Computed values

reaction Ti(C6H6)* → Ti* + C6H6* on Al-terminated Al3Ti(110)
functional: rev-vdW-DF2
remark: the saddle has no imaginary mode on a rigid slab
length of the breaking Ti-C bond in the transition state: 3.85 Å
net charge on the adsorbate at the saddle point (Bader partitioning): 0.35 e
zero-point energy contribution to the forward activation barrier: 0.00 eV